First-principles data

HSE06 hybrid DFT predicts that YSr2S3(11-20) [P-3m1] (8.1 Å thick) (remark: doubtful: it includes the strain energy of another functional's geometry) has a surface energy of 0.93 J/m2.

DFT-LDA predicts that Al2Ti(001) [Pmmn] (8.4 Å thick) (remark: doubtful: it includes the strain energy of another functional's geometry) has a surface energy of 1.67 J/m2.

r2SCAN meta-GGA predicts that the (0001) surface of Lu2O3 [R-3c] (4.9 Å film) has a surface energy of 1.66 J/m2.

MACE-MPA-0+D3(BJ) (machine-learned potential) predicts that ZnSrOTe(100) [Cmc2_1] (10.6 Å thick) has a surface energy of 0.70 J/m2.

rVV10 predicts that rock-salt lead polonide(001) (9.9 Å thick) (remark: doubtful: it includes the strain energy of another functional's geometry) has a surface energy of 0.37 J/m2.

r2SCAN meta-GGA predicts that NbZrHf2N4(11-20) [P-6m2] (7.7 Å thick) has a surface energy of 2.46 J/m2.

PET-OMat-S (machine-learned potential) predicts that PdY2As2(10-10) [P6_3mc] (3.7 Å thick) has a surface energy of 1.23 J/m2.

HSE06 hybrid DFT predicts that HfYP2(11-20) [R-3m] (5.7 Å thick) (remark: doubtful: it includes the strain energy of another functional's geometry) has a surface energy of 1.67 J/m2.